First-principles data

monoclinic Pt2Pd2GeSi3 (Pm) | WC (remark: doubtful: it includes the strain energy of another functional's geometry) | energy of mixing from Pt4GeSi3 and Pd4GeSi3 in the Pm structure -8.131 meV/atom